Simulation summary

crystal	space group	system	theory	result
NiPd3Ge4	Pm	+1.2% biaxial strain in the (001) plane	PBE	electronic DOS in a window of about ±0.2 eV centered on the Fermi energy 0.275 states/eV per atom; strain-induced change in total energy 2.190 meV per atom; direction-averaged in-plane stress σ_ip (positive for tension) 1.831 GPa
Ta₄VN₅	P6̄m2	under biaxial strain of +1.6% in the (0001) plane, other dimensions fixed	PBE	electronic DOS in a window of about ±0.2 eV centered on the Fermi energy 0.075 states/eV per atom